Calculated properties

Sr2AuTe (111) surface (space group #63) / r2SCAN+rVV10 / surface energy σ: 0.5 J/m2
BaSrAuSb (101) surface (space group #129) / DFT (r2SCAN) / surface energy σ: 0.5 J/m2
Cs3Na2TlV2O8 (001) surface (space group #6) / DFT (r2SCAN) / surface energy σ: 0.3 J/m2
pyrite-type CuS2 (100) surface / DFT (r2SCAN) / surface energy σ: 0.3 J/m2